* MgGeSe<sub>3</sub> [#148]: HSE06 hybrid DFT ρ<sub>calc</sub> 4.964 g/cm^3, nearest-neighbor distance averaged over all atoms 2.560 Å, lattice parameter along the a axis 6.543 Å, c 18.08 Å, average distance from the Se site to its 4 nearest neighbors 2.638 Å
* Mo<sub>2</sub>CuC [#194]: r2SCAN meta-GGA ρ<sub>calc</sub> 8.664 g/cm^3, nearest-neighbor distance averaged over all atoms 2.244 Å, lattice parameter along the a axis 3.064 Å, c 12.61 Å, average distance from the Mo site to its 3 nearest neighbors 2.094 Å
* ordered CdSe<sub>0.5</sub>Te<sub>0.5</sub> [#122]: r2SCAN meta-GGA ρ<sub>calc</sub> 5.607 g/cm^3, nearest-neighbor distance averaged over all atoms 2.711 Å, lattice parameter along the a axis 6.347 Å, c 12.69 Å, average distance from the Cd site to its 4 nearest neighbors 2.750 Å
* GeNb<sub>3</sub>C<sub>3</sub>Sn [#38]: GGA-PBEsol ρ<sub>calc</sub> 6.339 g/cm^3, nearest-neighbor distance averaged over all atoms 2.156 Å, lattice parameter along the a axis 3.429 Å, b 7.444 Å, c 10.39 Å, mean radius of the first coordination shell around the niobium site 2.086 Å
* Cs<sub>2</sub>GeSeTe [#11]: GGA-PBEsol ρ<sub>calc</sub> 4.314 g/cm^3, nearest-neighbor distance averaged over all atoms 2.931 Å, lattice parameter along the a axis 9.480 Å, b 4.397 Å, c 10.23 Å, β angle of the conventional unit cell 100.3 degrees
* MgPtAgIn [#216]: r2SCAN meta-GGA ρ<sub>calc</sub> 10.48 g/cm^3, nearest-neighbor distance averaged over all atoms 2.833 Å, lattice parameter along the a axis 6.544 Å, average distance from the Ag site to its 8 nearest neighbors 2.833 Å
* Hf<sub>2</sub>V<sub>2</sub>CN<sub>3</sub> [#123]: GGA-PBEsol ρ<sub>calc</sub> 10.39 g/cm^3, nearest-neighbor distance averaged over all atoms 2.164 Å, lattice parameter along the a axis 4.329 Å, c 4.374 Å, average distance from the V site to its 6 nearest neighbors 2.172 Å
* Mn<sub>2</sub>Hg<sub>2</sub>SeTe<sub>3</sub> [#156]: r2SCAN meta-GGA (remark: not the ground state) ρ<sub>calc</sub> 6.241 g/cm^3, nearest-neighbor distance averaged over all atoms 2.725 Å, lattice parameter along the a axis 4.510 Å, c 14.69 Å, average distance from the Mn site to its 4 nearest neighbors 2.751 Å
* InAl<sub>3</sub>N<sub>2</sub>P<sub>2</sub> [#156]: r2SCAN meta-GGA ρ<sub>calc</sub> 3.588 g/cm^3, nearest-neighbor distance averaged over all atoms 2.129 Å, lattice parameter along the a axis 3.592 Å, c 11.84 Å, average distance from the In site to its 4 nearest neighbors 2.184 Å
* ZrTe<sub>2</sub>S [#11]: r2SCAN+D3(BJ) ρ<sub>calc</sub> 5.888 g/cm^3, nearest-neighbor distance averaged over all atoms 2.633 Å, lattice parameter along the a axis 5.581 Å, b 3.875 Å, c 10.03 Å, β angle of the conventional unit cell 100.3 degrees
* Cd<sub>2</sub>Zn<sub>2</sub>S<sub>3</sub>Te [#156]: r2SCAN meta-GGA ρ<sub>calc</sub> 4.901 g/cm^3, nearest-neighbor distance averaged over all atoms 2.458 Å, lattice parameter along the a axis 4.073 Å, c 13.66 Å, average distance from the Cd site to its 4 nearest neighbors 2.606 Å
* Ba<sub>2</sub>ScO<sub>3</sub>F [#129]: HSE06 hybrid DFT ρ<sub>calc</sub> 5.487 g/cm^3, nearest-neighbor distance averaged over all atoms 2.288 Å, lattice parameter along the a axis 4.133 Å, c 13.70 Å, average distance from the Sc site to its 5 nearest neighbors 2.068 Å
* YOF [Pnma]: GGA-PBEsol ρ<sub>calc</sub> 5.106 g/cm^3, nearest-neighbor distance averaged over all atoms 2.260 Å, lattice parameter along the a axis 7.693 Å, b 3.677 Å, c 5.698 Å, average distance from the Y site to its 7 nearest neighbors 2.285 Å; vs experiment: YOF (phase not stated): density = 5.18 g/cm³
* scandium(III) telluride [#167]: r2SCAN meta-GGA ρ<sub>calc</sub> 5.128 g/cm^3, nearest-neighbor distance averaged over all atoms 2.914 Å, lattice parameter along the a axis 7.278 Å, c 20.02 Å, average distance from the Te site to its 4 nearest neighbors 2.929 Å; vs experiment: Sc2Te3 (hexagonal): density = 5.29 g/cm³ (298 K)
* LuAu4Sn [P6/mmm]: r2SCAN meta-GGA ρ<sub>calc</sub> 14.82 g/cm^3, nearest-neighbor distance averaged over all atoms 2.862 Å, lattice parameter along the a axis 4.754 Å, c 6.193 Å, average distance from the Lu site to its 14 nearest neighbors 3.120 Å
* Hf4AgGaN2 [P-6m2]: r2SCAN meta-GGA ρ<sub>calc</sub> 12.14 g/cm^3, nearest-neighbor distance averaged over all atoms 2.409 Å, lattice parameter along the a axis 3.211 Å, c 14.09 Å, average distance from the Ag site to its 12 nearest neighbors 3.098 Å